[HISS] PtCo4Ni3 in Pmm2, +2% biaxial strain in the (010) plane, other dimensions held (remark: doubtful: the cells may be in different spin or electronic states, so their differences needn't come from the stated change): average DOS within approximately ±0.2 eV of the Fermi level = 0.300 states/eV per atom, spin polarization ratio near the Fermi energy = -29.84 %, maximum local spin moment = 2.304 μ_B
[r2SCAN] HfTa2WC3 in R3m: average DOS within approximately ±0.2 eV of the Fermi level = 0.273 states/eV per atom
[PBEsol] hexagonal Ni2In in #194: average DOS within approximately ±0.2 eV of the Fermi level = 0.681 states/eV per atom
[HSE06] Mo in #225: average DOS within approximately ±0.2 eV of the Fermi level = 0.922 states/eV per atom, mean magnitude of the group velocity on the Fermi surface = 6.693 10⁵ m/s
[PBEsol] Ti6CrSb2 in #38, at 12 GPa (remark: doubtful: the average over energy may be far from the value at the Fermi level itself, and can even change the other way): average DOS within approximately ±0.2 eV of the Fermi level = 1.060 states/eV per atom
[BEEF-vdW] Ti5RuFe4 in #123, +2.4% uniaxial strain along [110], other dimensions held: average DOS within approximately ±0.2 eV of the Fermi level = 0.352 states/eV per atom, E_strain = 6.500 meV atom⁻¹, σ (uniaxial, tension positive) = 7.222 GPa
[HSE06] HfWV2C4 in #12: average DOS within approximately ±0.2 eV of the Fermi level = 0.318 states/eV per atom
[HSE06] MnCoB2 in #26: average DOS within approximately ±0.2 eV of the Fermi level = 0.203 states/eV per atom, spin polarization ratio near the Fermi energy = 27.51 %, maximum local spin moment = 2.977 μ_B
[rev-vdW-DF2] Pt2PdSe6 in #162, +0.75% shear strain between [11-20] and [1-100]: average DOS within approximately ±0.2 eV of the Fermi level = 0.272 states/eV per atom, E_strain = 0.186 meV atom⁻¹, shearing stress = 0.385 GPa
[vdW-DF-cx] VPtS2Se2 in Pm: average DOS within approximately ±0.2 eV of the Fermi level = 0.367 states/eV per atom, spin polarization ratio near the Fermi energy = 69.94 %, maximum local spin moment = 1.057 μ_B
[r2SCAN+rVV10] Hf4MnPd3 in #123, on the lattice of Ti4MnPd3: average DOS within approximately ±0.2 eV of the Fermi level = 0.678 states/eV per atom
[r2SCAN] MgTaAu6 in #123, +2.4% biaxial strain in the (100) plane, other dimensions held: average DOS within approximately ±0.2 eV of the Fermi level = 0.567 states/eV per atom, E_strain = 16.53 meV atom⁻¹, half-trace of the in-plane stress tensor (compression negative) = 5.916 GPa
[PBEsol] Nb4Au in #69, -2.4% uniaxial strain along [001]: average DOS within approximately ±0.2 eV of the Fermi level = 0.925 states/eV per atom, E_strain = 5.503 meV atom⁻¹, σ (uniaxial, tension positive) = -3.942 GPa
[PBEsol] Fe2Pd7 in P-31m: average DOS within approximately ±0.2 eV of the Fermi level = 0.864 states/eV per atom, spin polarization ratio near the Fermi energy = -51.62 %, maximum local spin moment = 3.137 μ_B
[HSE12] IrGe in #62: average DOS within approximately ±0.2 eV of the Fermi level = 0.372 states/eV per atom
[vdW-DF3-opt2] Ba2IrRhBi2F2 in #115: average DOS within approximately ±0.2 eV of the Fermi level = 0.580 states/eV per atom
[mBEEF] BaLaFeRuO6 in #82: average DOS within approximately ±0.2 eV of the Fermi level = 0.230 states/eV per atom, spin polarization ratio near the Fermi energy = -100 %, maximum local spin moment = 3.961 μ_B
[mBEEF] TiCo4Ge3 in #139: average DOS within approximately ±0.2 eV of the Fermi level = 0.260 states/eV per atom, spin polarization ratio near the Fermi energy = 71.76 %, maximum local spin moment = 1.036 μ_B
[r2SCAN] Nb2CSe2 in #164: average DOS within approximately ±0.2 eV of the Fermi level = 0.210 states/eV per atom
[TM] Ba2SrRuO6 in R-3: average DOS within approximately ±0.2 eV of the Fermi level = 0.534 states/eV per atom, spin polarization ratio near the Fermi energy = 99.33 %, maximum local spin moment = 1.308 μ_B
[LDA] SrTiSb in I4/mmm: average DOS within approximately ±0.2 eV of the Fermi level = 1.136 states/eV per atom
[r2SCAN+rVV10] Pt2NiAg3 in C2/m: average DOS within approximately ±0.2 eV of the Fermi level = 0.563 states/eV per atom
[PBEsol] Al5N3As2 in #160: average DOS within approximately ±0.2 eV of the Fermi level = 0.260 states/eV per atom
[rMS-RPBEl] Au3Ge in #139: average DOS within approximately ±0.2 eV of the Fermi level = 0.261 states/eV per atom, mean magnitude of the group velocity on the Fermi surface = 8.766 10⁵ m/s, ΔE (vs. Pmmn phase) = 9.26 meV atom⁻¹